Calculated properties

In3GaP4 in Cm, -1.5% biaxial strain in the (001) plane
functional: PBE
lattice constant a: 15.09 angstrom
b-axis lattice constant: 4.062 angstrom
unit-cell edge length c: 7.180 angstrom
density: 4.553 g/cm³
mean nearest-neighbor separation: 2.470 angstrom
shortest P nearest-neighbour distance: 2.404 angstrom

AlCu2Ag in Imm2, uniaxial strain ε = -0.8% along [001]
functional: PBE
calculated electronic band gap: 0.00 eV

MnNd2As2 in Cmcm
functional: PBE
remark: 4f levels left out
calculated gap between occupied and unoccupied bands at the sampled k-points (may overestimate the band gap, reported as 0 below 0.1 eV): 0.00 eV

CaRu2HfO6 in R32
functional: PBE
density: 7.632 g/cm³
mean nearest-neighbor separation: 2.040 angstrom
lattice constant a: 5.662 angstrom
unit-cell edge length c: 12.15 angstrom
average distance from the Ru site to its 6 nearest neighbors: 2.049 angstrom